1. the gas-phase reaction In(OiPr) → InH + Me2CO: transition-state theory on ωB97M-V (remark: not checked against measurements; the saddle lies below the separated products) log10 of the high-pressure-limit rate constant in s⁻¹ at 200 °C -0.3, log10 of the high-pressure-limit rate constant in s⁻¹ at 300 °C 2.1